Simulation summary

Q: What does LDA give for CSnO<sub>4</sub> (R-3m) (at p = 8 GPa)?
A: The cell volume per atom is 15.2 Å^3/atom.

Q: What does PBE+D3 give for CdSnO<sub>3</sub> (R32)?
A: The cell volume per atom is 13.5 Å^3/atom.

Task: estimate the GGA-PBEsol result for Ba<sub>2</sub>TiMnSb<sub>4</sub> (I-4m2) (remark: doubtful).
Answer: cell volume per atom 29.5 Å^3/atom

Q: What does GGA-PBE give for LiTaS3 (R3c)?
A: The cell volume per atom is 19.3 Å^3/atom.